Calculations on Ca₂AsPS₆ (R3, No. 146) (biaxially strained by -1% in the (0001) plane) with rVV10 yield a calculated energy band gap of 2.11 eV.
With r2SCAN0, we obtain for strontium gallate (P2₁/m, No. 11) (cell parameters taken from SrIn₂O₄) a calculated min. direct gap of 4.760 eV.
Calculations on Co₂YGeAs (Fmm2, No. 42) with GGA-PBEsol yield a density of states within about 0.4 eV of the Fermi energy of 0.664 states/eV per atom, a DOS spin polarization near E_F of 14.83 %, a frequency of the highest optical mode at Γ in the computed cell of 301.8 cm^-1 and a maximum local spin moment of 0.571 μB.
With GGA-PBEsol, we obtain for intermetallic CaMgAgY (F4̄3m, No. 216) (uniaxially strained by +2.4% along [110]) a lowest zone-centre optic mode frequency (negative when imaginary) of 63.41 cm^-1.